Calculated properties

Compound & Space group & System & Functional & Remark & Result \\
\hline
NbC & Fm$\bar{3}$m & V$_{\mathrm{Nb}}^{0}$ defect & optB86b-vdW on r2SCAN geometries & not checked against measurements & E$_{form}$ vs. elemental bulk Nb 4.68 eV \\
Cp adsorbed on Rh(111) precovered with 4.0 CO per nm² & - & slab area 1.01 × 10⁻¹⁴ cm² per cell & rev-vdW-DF2 & this method missed its lab check on clean surfaces & formation energy ΔE$_f$ with respect to gaseous CH$_4$ and H$_2$ 3.32 eV; change in adsorption energy relative to the clean surface (positive = weaker binding) -0.28 eV \\
CH adsorbed on NiAl(110) exposing both Al and Ni atoms & - & - & RPBE//rev-vdW-DF2 & the same calculation in rev-vdW-DF2 missed its lab check & formation energy ΔE$_f$ with respect to gaseous CH$_4$ and H$_2$ 1.81 eV \\
hydrogen interstitial defect in a-In-Ga-O, In/Ga = 1/1 & - & averaged over sites, Fermi level at E$_C$, chemical potential from ½H$_2$ & HISS & a learned potential made the glass; not checked against measurements; some of its traps are shallow in r2SCAN, and may ionise in a larger cell & E$_f$ (q = -1) 0.49 eV \\
Al(C2H5)F adsorbed on Al/Co-terminated CoAl(110) & - & - & RPBE//rev-vdW-DF2 & the same calculation in rev-vdW-DF2 missed its lab check & formation energy taking Al(s), CH$_4$(g), HF(g) and H$_2$(g) as the reference states -0.74 eV \\
NH$_2$N adsorbed on the Ir (111) facet & - & - & optB88-vdW//rev-vdW-DF2 & the same calculation in rev-vdW-DF2 missed its lab check & formation energy ΔE$_f$ with respect to gaseous NH$_3$ and H$_2$ 1.06 eV \\
CCHCH$_2$O adsorbed on the Pt (111) facet & - & - & rev-vdW-DF2 & this method missed its lab check & formation energy w.r.t. CH$_4$(g) + H$_2$O(g) + H$_2$(g) 3.77 eV \\
cyclo[CCCH2CH2CH(O)CH] adsorbed on Ru(0001) & - & - & rev-vdW-DF2 & this method missed its lab check & formation energy w.r.t. H$_2$O(g) + CH$_4$(g) + H$_2$(g) 5.37 eV \\
Mo(cyclo[C(CHCH3)CHCHCHCH])(EtCp) adsorbed on Mo(110) & - & - & RPBE//rev-vdW-DF2 & the same calculation in rev-vdW-DF2 missed its lab check & formation energy relative to Mo(s), CH$_4$(g) and H$_2$(g) 14.99 eV \\
oxygen interstitial defect in a-In-Zn-O, In/Zn = 1/3 & - & at a site where it rests at charge 0 as a peroxide ion, with O bonded to Zn at 1.95 Å, In at 2.21 Å, and O bonded to Zn at 1.95 Å, Zn at 2.06 Å, Fermi level at the conduction band minimum, against ½O2 & DFT (r2SCAN) & a learned potential made the glass; not checked against measurements, and a related check on crystals missed; one site in one model & E$_f$ (q = 0) 0.40 eV \\
CH$_3$CH/MoSi$_2$(10$\bar{1}$1) (hexagonal phase, Si termination) & - & - & r2SCAN+rVV10//rev-vdW-DF2 & the same calculation in rev-vdW-DF2 missed its lab check & formation energy ΔE$_f$ with respect to gaseous CH$_4$ and H$_2$ 1.03 eV \\
SiH$_2$OC(CH$_3$)(CHC(CH$_3$)(O)) on the Si-terminated CoSi$_2$(111) surface & - & - & r2SCAN+rVV10//rev-vdW-DF2 & the same calculation in rev-vdW-DF2 missed its lab check & reaction energy of formation from gaseous CH$_4$, H$_2$O, SiH$_4$ and H$_2$ 3.39 eV \\
SiF$_2$I on the Si-terminated (10$\bar{1}$2) surface of NbSi$_2$ & - & - & r2SCAN+rVV10//rev-vdW-DF2 & the same calculation in rev-vdW-DF2 missed its lab check; some starts fell apart, so it may be short-lived & reaction energy of formation from gaseous HF, SiH$_4$, HI and H$_2$ -4.36 eV \\
near-interface O vacancy in SiO$_2$/4H-SiC(11$\bar{2}$0) & - & 2.0 Å into the amorphous SiO2 from interface 1, at a site bonded to 2 Si, Fermi level at the VBM of 4H-SiC, against O2 molecules & hybrid DFT (HSE06) & one site in one model; the carrier is trapped on other atoms nearby; not checked against measurements & E$_f$ (q = -1) 8.76 eV \\
adsorbed SiBr on the Si termination of C49-TiSi$_2$(021) (indexed with a < c < b) & - & - & rev-vdW-DF2 & this method missed its lab check & formation energy w.r.t. SiH$_4$(g) + HBr(g) + H$_2$(g) -1.60 eV \\
SiCH3 adsorbed on Al-terminated θ-CuAl2(001) & - & - & r2SCAN+rVV10//rev-vdW-DF2 & the same calculation in rev-vdW-DF2 missed its lab check & formation energy w.r.t. CH$_4$(g) + SiH$_4$(g) + H$_2$(g) -0.03 eV \\
self-trapped holes (a peroxide at charge +2) in amorphous InGaZnO4 (cooled at 270 K/ps) & - & on atoms within a few Å of an O site at the top of the valence band, originally bonded to Zn at 1.94 Å, Zn at 1.99 Å, Zn at 2.00 Å, In at 2.22 Å, Fermi level at the conduction band minimum, against the perfect film & HSE06 (relaxed in HSE06) & a learned potential made the glass; not checked against measurements, and a related check on crystals missed; one site in one model; includes a lasting rearrangement of the glass & E$_f$ (q = +1) 2.14 eV \\
Mo(NH3)F4 adsorbed on Mo/N-terminated β-Mo2N(001) & - & - & r2SCAN+rVV10//rev-vdW-DF2 & the same calculation in rev-vdW-DF2 missed its lab check; may include the slab's own magnetism & formation energy taking Mo(s), HF(g), NH$_3$(g) and H$_2$(g) as the reference states -7.29 eV \\
SiHN(C(CH$_3$)(NCH(CH$_3$)$_2$))(CH(CH$_3$)$_2$) in the adsorbed state on (0001)-oriented cobalt & - & - & r2SCAN+rVV10//rev-vdW-DF2 & the same calculation in rev-vdW-DF2 missed its lab check; its magnetic state may differ from rev-vdW-DF2's & reaction energy of formation from gaseous CH$_4$, NH$_3$, SiH$_4$ and H$_2$ 5.34 eV \\
interstitial oxygen in amorphous indium gallium zinc oxide (In:Ga:Zn = 3:1:1) & - & at a site where it rests at charge 0 as a peroxide ion, with O bonded to In at 2.16 Å, In at 2.19 Å, and O bonded to In at 2.16 Å, In at 2.19 Å, Zn at 2.48 Å, Fermi level at the conduction band minimum, against ½O2 & DD-PBE0 & a learned potential made the glass; not checked against measurements, and a related check on crystals missed; a single hole may be bound too weakly; one site in one model & E$_f$ (q = -1) 0.04 eV \\
fluorine interstitial defect in a-In-Ga-O, In/Ga = 1/5 & - & fluoride site at q = -1, bond lengths F–Ga 1.99 Å and F–In 2.20 Å, E$_F$ at the CBM, referenced to ½F$_2$ & hybrid DFT (HSE06) & a learned potential made the glass; not checked against measurements; one site in one model & E$_f$ (q = -1) -3.63 eV \\
C$_2$H$_5$ adsorbed on the Ni (111) facet & - & - & optB88-vdW//rev-vdW-DF2 & the same calculation in rev-vdW-DF2 missed its lab check & formation energy ΔE$_f$ with respect to gaseous CH$_4$ and H$_2$ 1.11 eV \\
CHCHCC adsorbed on Si-terminated PtSi(011) (axes b < a < c) & - & - & rev-vdW-DF2 & this method missed its lab check & formation energy ΔE$_f$ with respect to gaseous CH$_4$ and H$_2$ 5.73 eV \\
amorphous indium gallium oxide (1:2 In:Ga) with one O replaced by N & - & O site, originally CN = 3 with r(O–Ga) = 1.84, 1.88 Å and r(O–In) = 2.17 Å, E$_C$ − E$_F$ = 0, w.r.t. ½N$_2$ and ½O$_2$ & DFT (r2SCAN) & a learned potential made the glass; not checked against measurements, and a related check on crystals missed; one site in one model; includes a lasting rearrangement of the glass & E$_f$ (q = +1) 5.52 eV \\